| Compound | Symmetry | lab value | Method | Result |
|---|---|---|---|---|
| tetragonal Pb4SSe2Te | #123 | - | r²SCAN | incompressibility 49 GPa |
| triclinic C8H10BrNO | #2 | - | rVV10 | computed minimum direct band gap 2.420 eV |
| monoclinic Ti3LuC3 | #9 | - | AM05 | average DOS within approximately ±0.4 eV of the Fermi level 0.573 states/eV per atom |
| monoclinic Al2CaSiO6 | #9 | Al2CaSiO6 (Ca-Al pyroxene, C2/c): formation enthalpy -3298.2 kJ/mol (298 K) | r²SCAN | E_f -3.30 eV/atom |